Simulation summary

crystal  system  theory  length of the shortest bond from oxygen to surface platinum [Å]  d_max(O–Pt_surf) [Å]  height above the topmost non-hydrogen atom of the adsorbate-free surface [Å]
bare Pt(111) surface  O atom (bonded to 3 Pt of the surface) of adsorbed atomic O, adsorbate coverage of 0.94 per nm²  r²SCAN+rVV10  2.02  2.03  1.1